{"compound": "thermal ALD of TiAl on Al-terminated γ-TiAl(110) using sequential pulses of TiI4, Al(CH3)2Cl and H2", "system": "doses: 10 Pa for 2 s then 100 Pa for 10 s then 100 Pa for 10 s, with 5 s purges", "method": "a mean-field microkinetic model on r2SCAN+rVV10//rev-vdW-DF2 (worse than guessing on published processes)", "remark": "this model missed its lab check; saturation is unsure, as dense layers rebuild the surface; the slab's lower magnetic state isn't used; no growth of TiAl, with solid TiC favoured; that may be false, as this functional puts deposition too far uphill", "net per-cycle Al growth at 100 °C [atoms/nm²]": 0.00, "net per-cycle Ti growth at 100 °C [atoms/nm²]": 0.00}
{"compound": "thermal ALD of CuAl2 on Al-terminated θ-CuAl2(001) from [Cu(Me-amd)]2, then Al(N(CH3)2)3, then H2", "system": "doses: 10 Pa for 2 s then 100 Pa for 10 s then 100 Pa for 10 s, with 5 s purges, Me-amd: N,N'-dimethylacetamidinate", "method": "a mean-field microkinetic model on rev-vdW-DF2 (worse than guessing on published processes)", "remark": "this model missed its lab check; growth from the precursor alone may be false; the precursor already loosens a ligand as it lands; the model has no sink for the precursor's carbon, so any that stays limits growth; saturation is unsure, as dense layers rebuild the surface; unlimited, CVD-like growth from an endless supply of gas, off the film's composition, with solid C favoured", "net per-cycle Al growth at 300 °C [atoms/nm²]": 0.00, "net per-cycle Cu growth at 300 °C [atoms/nm²]": 55, "net per-cycle Al growth at 400 °C [atoms/nm²]": 0.00, "net per-cycle Cu growth at 400 °C [atoms/nm²]": 6000}
{"compound": "thermal ALD of RuAl on Al-terminated RuAl(100) from Ru(acac)2(CO)2, then AlCl3, then H2", "system": "doses: 10 Pa for 2 s then 100 Pa for 10 s then 100 Pa for 10 s, with 5 s purges, acac: acetylacetonate", "method": "a mean-field microkinetic model on r2SCAN+rVV10//rev-vdW-DF2 (worse than guessing on published processes)", "remark": "this model missed its lab check; the model has no sink for the precursor's carbon, so any that stays limits growth; saturation is unsure, as dense layers rebuild the surface; no growth of RuAl, with solid Al2O3 favoured; that may be false, as this functional puts deposition too far uphill; not yet steady", "net per-cycle Al growth at 400 °C [atoms/nm²]": 0.024, "net per-cycle Ru growth at 400 °C [atoms/nm²]": 0.0062}
{"compound": "thermal ALD of Al3Sc on Al/Sc-terminated Al3Sc(111) from ScCp3, then Al(N(CH3)2)3, then H2", "system": "doses: 10 Pa for 2 s then 100 Pa for 10 s then 100 Pa for 10 s, with 5 s purges", "method": "a mean-field microkinetic model on r2SCAN+rVV10//rev-vdW-DF2 (worse than guessing on published processes)", "remark": "this model missed its lab check; the precursor already loosens a ligand as it lands; the model has no sink for the precursor's carbon, so any that stays limits growth; saturation is unsure, as dense layers rebuild the surface; no growth of Al3Sc, with solid ScN favoured; that may be false, as this functional puts deposition too far uphill", "net per-cycle Al growth at 100 °C [atoms/nm²]": 0.00, "net per-cycle Sc growth at 100 °C [atoms/nm²]": 0.00}
{"compound": "Rh(acac)3/purge/Al(CH3)3/purge/H2/purge sequence for thermal ALD of RhAl on Al/Rh-terminated RhAl(110)", "system": "doses: 10 Pa for 2 s then 100 Pa for 10 s then 100 Pa for 10 s, with 5 s purges, acac: acetylacetonate", "method": "a mean-field microkinetic model on optB88-vdW//rev-vdW-DF2 (worse than guessing on published processes)", "remark": "this model missed its lab check; the model has no sink for the precursor's carbon, so any that stays limits growth; no growth of RhAl, with solid Al2O3 favoured; that may be false, as this functional puts deposition too far uphill", "net per-cycle Al growth at 100 °C [atoms/nm²]": 0.00, "net per-cycle Rh growth at 100 °C [atoms/nm²]": 0.00}
{"compound": "thermal ALD of CoAl on Al/Co-terminated CoAl(110) using Co(acac)2 followed by Al(C2H5)3", "system": "doses: 10 Pa for 2 s then 100 Pa for 10 s, with 5 s purges, acac: acetylacetonate", "method": "a mean-field microkinetic model on rev-vdW-DF2 (worse than guessing on published processes)", "remark": "this model missed its lab check; the model has no sink for the precursor's carbon, so any that stays limits growth; no growth of CoAl, with solid Al2O3 favoured; that may be false, as this functional puts deposition too far uphill; not yet steady", "net per-cycle Al growth at 200 °C [atoms/nm²]": 0.046, "net per-cycle Co growth at 200 °C [atoms/nm²]": 0.00, "net per-cycle Al growth at 400 °C [atoms/nm²]": 0.066, "net per-cycle Co growth at 400 °C [atoms/nm²]": 0.00}
{"compound": "thermal ALD cycle TiI4 → purge → Al(C2H5)3 → purge for Al3Ti on the Al-terminated (110) surface of Al3Ti", "system": "doses: 10 Pa for 2 s then 100 Pa for 10 s, with 5 s purges", "method": "a mean-field microkinetic model on r2SCAN+rVV10//rev-vdW-DF2 (worse than guessing on published processes)", "remark": "this model missed its lab check; saturation is unsure, as dense layers rebuild the surface; etching, with solid TiC favoured; that may be false, as this functional puts deposition too far uphill; the amount may depend on the film's assumed reach", "net per-cycle Al growth at 300 °C [atoms/nm²]": -8.5, "net per-cycle Ti growth at 300 °C [atoms/nm²]": -2.8}
{"compound": "thermal ALD of NiAl on Al/Ni-terminated NiAl(110) from Ni(CH2CHCH2)Cp, then Al(N(CH3)2)3, then H2", "system": "doses: 10 Pa for 2 s then 100 Pa for 10 s then 100 Pa for 10 s, with 5 s purges", "method": "a mean-field microkinetic model on RPBE//rev-vdW-DF2 (worse than guessing on published processes)", "remark": "this model missed its lab check; the model has no sink for the precursor's carbon, so any that stays limits growth; no growth of NiAl, with solid C favoured; that may be false, as this functional puts deposition too far uphill", "net per-cycle Al growth at 300 °C [atoms/nm²]": 0.00, "net per-cycle Ni growth at 300 °C [atoms/nm²]": 0.00}